Calculated properties

Rb₃BiS₃ (P2₁3, no. 198) by r2SCAN+rVV10 → field gradient Vzz (Bi) -36.5 ×10²¹ V/m², field gradient's asymmetry (Bi) 0.00, quadrupole coupling size (Bi) 372 MHz, highest NQR line (Bi) 62.0 MHz, field gradient Vzz (S) 13.8 ×10²¹ V/m², field gradient's asymmetry (S) 0.14
Ca₄Pd₇Au₆ (Im3̄m, no. 229) by r2SCAN → field gradient Vzz (Ca) 0.35 ×10²¹ V/m², field gradient's asymmetry (Ca) 0.00, quadrupole coupling size (Ca) 0.343 MHz, highest NQR line (Ca) 0.074 MHz
La3Tc2O10 (C2/m) by r2SCAN → field gradient Vzz (Tc) 5.51 ×10²¹ V/m², field gradient's asymmetry (Tc) 0.29, quadrupole coupling size (Tc) 17.2 MHz, highest NQR line (Tc) 2.84 MHz
C₁₀H₁₀BrO₅P (P1̄, no. 2) by r2SCAN+rVV10 → field gradient Vzz (P) -3.48 ×10²¹ V/m², field gradient's asymmetry (P) 0.34, field gradient Vzz (Br) 74.1 ×10²¹ V/m², field gradient's asymmetry (Br) 0.10, quadrupole coupling size (Br) 553 MHz, highest NQR line (Br) 277 MHz
TlBiP₂S₆ (P2₁, no. 4) by r2SCAN → field gradient Vzz (Tl) -2.54 ×10²¹ V/m², field gradient's asymmetry (Tl) 0.87, field gradient Vzz (Bi) -12.6 ×10²¹ V/m², field gradient's asymmetry (Bi) 0.71, quadrupole coupling size (Bi) 129 MHz, highest NQR line (Bi) 20.6 MHz
Cs₂LiNbSe₄ (Fddd, no. 70) by r2SCAN+rVV10 → field gradient Vzz (Cs) 2.58 ×10²¹ V/m², field gradient's asymmetry (Cs) 0.09, quadrupole coupling size (Cs) 0.214 MHz, highest NQR line (Cs) 0.046 MHz, field gradient Vzz (Li) -0.046 ×10²¹ V/m², field gradient's asymmetry (Li) 0.35
ZrPtGa₅ (P4/mmm, no. 123) by r2SCAN → field gradient Vzz (Zr) -3.19 ×10²¹ V/m², field gradient's asymmetry (Zr) 0.00, quadrupole coupling size (Zr) 13.6 MHz, highest NQR line (Zr) 4.08 MHz
K₄CdV₅O₁₅Cl (P4, no. 75) by r2SCAN → field gradient Vzz (Cl) 9.45 ×10²¹ V/m², field gradient's asymmetry (Cl) 0.00, quadrupole coupling size (Cl) 18.7 MHz, highest NQR line (Cl) 9.33 MHz